Relaxed structures from a DFT study of Ru (Fm-3m); in compression along [110]

They can include metastable forms, forms that only their symmetry keeps from distorting, and reference structures, such as a clean host or a free molecule. Many lattices were held, and may come from another functional.

The crystal (Ru), relaxed in r2SCAN with its compressive strain held at 0.8% and its other strains free:
{"group": "Immm", "cell": {"a": 2.655, "b": 2.676, "c": 3.8}, "sites": [["Ru", "2a", 0, 0, 0]]}

The crystal (Ru), relaxed in r2SCAN with its compressive strain held at 2% and its other strains free:
{"group": "Immm", "cell": {"a": 2.623, "b": 2.676, "c": 3.822}, "sites": [["Ru", "2a", 0, 0, 0]]}

The crystal (Ru), relaxed in r2SCAN with its compressive strain held at 4% and its other strains free:
{"group": "Immm", "cell": {"a": 2.569, "b": 2.673, "c": 3.867}, "sites": [["Ru", "2a", 0, 0, 0]]}

The crystal (Ru), relaxed in r2SCAN with its compressive strain held at 6% and its other strains free:
{"group": "Immm", "cell": {"a": 2.516, "b": 2.673, "c": 3.908}, "sites": [["Ru", "2a", 0, 0, 0]]}

The crystal (Ru), relaxed in r2SCAN with its compressive strain held at 8% and its other strains free:
{"group": "Immm", "cell": {"a": 2.462, "b": 2.679, "c": 3.944}, "sites": [["Ru", "2a", 0, 0, 0]]}

The crystal (Ru), relaxed in r2SCAN with its compressive strain held at 10% and its other strains free:
{"group": "Immm", "cell": {"a": 2.409, "b": 2.682, "c": 3.996}, "sites": [["Ru", "2a", 0, 0, 0]]}

The crystal (Ru), relaxed in r2SCAN with its compressive strain held at 12% and its other strains free:
{"group": "Immm", "cell": {"a": 2.355, "b": 2.691, "c": 4.051}, "sites": [["Ru", "2a", 0, 0, 0]]}

The crystal (Ru), relaxed in r2SCAN with its compressive strain held at 14% and its other strains free:
{"group": "Immm", "cell": {"a": 2.302, "b": 2.702, "c": 4.12}, "sites": [["Ru", "2a", 0, 0, 0]]}

The crystal (Ru), relaxed in r2SCAN with its compressive strain held at 16% and its other strains free:
{"group": "Immm", "cell": {"a": 2.248, "b": 2.726, "c": 4.28}, "sites": [["Ru", "2a", 0, 0, 0]]}

The crystal (Ru), relaxed in r2SCAN with its compressive strain held at 14.72% and its other strains free:
{"group": "Immm", "cell": {"a": 2.282, "b": 2.71, "c": 4.169}, "sites": [["Ru", "2a", 0, 0, 0]]}

The crystal (Ru), relaxed in r2SCAN with its compressive strain held at 15.36% and its other strains free:
{"group": "Immm", "cell": {"a": 2.265, "b": 2.717, "c": 4.217}, "sites": [["Ru", "2a", 0, 0, 0]]}

The crystal (Ru), relaxed in PBEsol with its compressive strain held at 0.8% and its other strains free:
{"group": "Immm", "cell": {"a": 2.644, "b": 2.665, "c": 3.784}, "sites": [["Ru", "2a", 0, 0, 0]]}

The crystal (Ru), relaxed in PBEsol with its compressive strain held at 2% and its other strains free:
{"group": "Immm", "cell": {"a": 2.612, "b": 2.664, "c": 3.807}, "sites": [["Ru", "2a", 0, 0, 0]]}

The crystal (Ru), relaxed in PBEsol with its compressive strain held at 4% and its other strains free:
{"group": "Immm", "cell": {"a": 2.559, "b": 2.663, "c": 3.85}, "sites": [["Ru", "2a", 0, 0, 0]]}

The crystal (Ru), relaxed in PBEsol with its compressive strain held at 6% and its other strains free:
{"group": "Immm", "cell": {"a": 2.505, "b": 2.664, "c": 3.888}, "sites": [["Ru", "2a", 0, 0, 0]]}

The crystal (Ru), relaxed in PBEsol with its compressive strain held at 8% and its other strains free:
{"group": "Immm", "cell": {"a": 2.452, "b": 2.668, "c": 3.925}, "sites": [["Ru", "2a", 0, 0, 0]]}

The crystal (Ru), relaxed in PBEsol with its compressive strain held at 10% and its other strains free:
{"group": "Immm", "cell": {"a": 2.399, "b": 2.671, "c": 3.974}, "sites": [["Ru", "2a", 0, 0, 0]]}

The crystal (Ru), relaxed in PBEsol with its compressive strain held at 12% and its other strains free:
{"group": "Immm", "cell": {"a": 2.345, "b": 2.679, "c": 4.029}, "sites": [["Ru", "2a", 0, 0, 0]]}

The crystal (Ru), relaxed in PBEsol with its compressive strain held at 14% and its other strains free:
{"group": "Immm", "cell": {"a": 2.292, "b": 2.689, "c": 4.094}, "sites": [["Ru", "2a", 0, 0, 0]]}

The crystal (Ru), relaxed in PBEsol with its compressive strain held at 16% and its other strains free:
{"group": "Immm", "cell": {"a": 2.239, "b": 2.708, "c": 4.236}, "sites": [["Ru", "2a", 0, 0, 0]]}

The crystal (Ru), relaxed in PBEsol with its compressive strain held at 15% and its other strains free:
{"group": "Immm", "cell": {"a": 2.265, "b": 2.698, "c": 4.159}, "sites": [["Ru", "2a", 0, 0, 0]]}

The crystal (Ru), relaxed in PBEsol with its compressive strain held at 18% and its other strains free:
{"group": "Immm", "cell": {"a": 2.185, "b": 2.716, "c": 4.382}, "sites": [["Ru", "2a", 0, 0, 0]]}

The crystal (Ru), relaxed in PBEsol with its compressive strain held at 15.5% and its other strains free:
{"group": "Immm", "cell": {"a": 2.252, "b": 2.703, "c": 4.192}, "sites": [["Ru", "2a", 0, 0, 0]]}

The crystal (Ru), relaxed in PBEsol with its compressive strain held at 20% and its other strains free:
{"group": "Immm", "cell": {"a": 2.132, "b": 2.725, "c": 4.506}, "sites": [["Ru", "2a", 0, 0, 0]]}

The crystal (Ru), relaxed in PBEsol with its compressive strain held at 22% and its other strains free:
{"group": "Immm", "cell": {"a": 2.079, "b": 2.733, "c": 4.634}, "sites": [["Ru", "2a", 0, 0, 0]]}

The crystal (Ru), relaxed in PBEsol with its compressive strain held at 24% and its other strains free:
{"group": "Immm", "cell": {"a": 2.025, "b": 2.742, "c": 4.768}, "sites": [["Ru", "2a", 0, 0, 0]]}

The crystal (Ru), relaxed in PBEsol with its compressive strain held at 26% and its other strains free:
{"group": "Immm", "cell": {"a": 1.972, "b": 2.757, "c": 4.897}, "sites": [["Ru", "2a", 0, 0, 0]]}

The crystal (Ru), relaxed in PBEsol with its compressive strain held at 28% and its other strains free:
{"group": "Immm", "cell": {"a": 1.919, "b": 2.787, "c": 5.031}, "sites": [["Ru", "2a", 0, 0, 0]]}

The crystal (Ru), relaxed in PBEsol with its compressive strain held at 30% and its other strains free:
{"group": "Immm", "cell": {"a": 1.866, "b": 2.829, "c": 5.2}, "sites": [["Ru", "2a", 0, 0, 0]]}

The crystal (Ru), relaxed in RPBE with its compressive strain held at 0.8% and its other strains free:
{"group": "Immm", "cell": {"a": 2.686, "b": 2.708, "c": 3.844}, "sites": [["Ru", "2a", 0, 0, 0]]}

The crystal (Ru), relaxed in RPBE with its compressive strain held at 2% and its other strains free:
{"group": "Immm", "cell": {"a": 2.653, "b": 2.707, "c": 3.866}, "sites": [["Ru", "2a", 0, 0, 0]]}

The crystal (Ru), relaxed in RPBE with its compressive strain held at 4% and its other strains free:
{"group": "Immm", "cell": {"a": 2.599, "b": 2.705, "c": 3.908}, "sites": [["Ru", "2a", 0, 0, 0]]}

The crystal (Ru), relaxed in RPBE with its compressive strain held at 6% and its other strains free:
{"group": "Immm", "cell": {"a": 2.545, "b": 2.705, "c": 3.949}, "sites": [["Ru", "2a", 0, 0, 0]]}

The crystal (Ru), relaxed in RPBE with its compressive strain held at 8% and its other strains free:
{"group": "Immm", "cell": {"a": 2.491, "b": 2.71, "c": 3.986}, "sites": [["Ru", "2a", 0, 0, 0]]}

The crystal (Ru), relaxed in RPBE with its compressive strain held at 10% and its other strains free:
{"group": "Immm", "cell": {"a": 2.437, "b": 2.714, "c": 4.035}, "sites": [["Ru", "2a", 0, 0, 0]]}

The crystal (Ru), relaxed in RPBE with its compressive strain held at 12% and its other strains free:
{"group": "Immm", "cell": {"a": 2.383, "b": 2.722, "c": 4.091}, "sites": [["Ru", "2a", 0, 0, 0]]}

The crystal (Ru), relaxed in RPBE with its compressive strain held at 14% and its other strains free:
{"group": "Immm", "cell": {"a": 2.328, "b": 2.733, "c": 4.157}, "sites": [["Ru", "2a", 0, 0, 0]]}

The crystal (Ru), relaxed in RPBE with its compressive strain held at 16% and its other strains free:
{"group": "Immm", "cell": {"a": 2.274, "b": 2.755, "c": 4.311}, "sites": [["Ru", "2a", 0, 0, 0]]}

The crystal (Ru), relaxed in RPBE with its compressive strain held at 15% and its other strains free:
{"group": "Immm", "cell": {"a": 2.301, "b": 2.744, "c": 4.228}, "sites": [["Ru", "2a", 0, 0, 0]]}

The crystal (Ru), relaxed in RPBE with its compressive strain held at 18% and its other strains free:
{"group": "Immm", "cell": {"a": 2.22, "b": 2.763, "c": 4.464}, "sites": [["Ru", "2a", 0, 0, 0]]}

The crystal (Ru), relaxed in RPBE with its compressive strain held at 17% and its other strains free:
{"group": "Immm", "cell": {"a": 2.247, "b": 2.765, "c": 4.391}, "sites": [["Ru", "2a", 0, 0, 0]]}

The crystal (Ru), relaxed in RPBE with its compressive strain held at 20% and its other strains free:
{"group": "Immm", "cell": {"a": 2.166, "b": 2.771, "c": 4.599}, "sites": [["Ru", "2a", 0, 0, 0]]}

The crystal (Ru), relaxed in RPBE with its compressive strain held at 22% and its other strains free:
{"group": "Immm", "cell": {"a": 2.112, "b": 2.781, "c": 4.721}, "sites": [["Ru", "2a", 0, 0, 0]]}

The crystal (Ru), relaxed in RPBE with its compressive strain held at 24% and its other strains free:
{"group": "Immm", "cell": {"a": 2.058, "b": 2.793, "c": 4.853}, "sites": [["Ru", "2a", 0, 0, 0]]}

The crystal (Ru), relaxed in RPBE with its compressive strain held at 26% and its other strains free:
{"group": "Immm", "cell": {"a": 2.004, "b": 2.811, "c": 5.005}, "sites": [["Ru", "2a", 0, 0, 0]]}

The crystal (Ru), relaxed in RPBE with its compressive strain held at 28% and its other strains free:
{"group": "Immm", "cell": {"a": 1.949, "b": 2.84, "c": 5.175}, "sites": [["Ru", "2a", 0, 0, 0]]}

The crystal (Ru), relaxed in RPBE with its compressive strain held at 30% and its other strains free:
{"group": "Immm", "cell": {"a": 1.895, "b": 2.884, "c": 5.354}, "sites": [["Ru", "2a", 0, 0, 0]]}
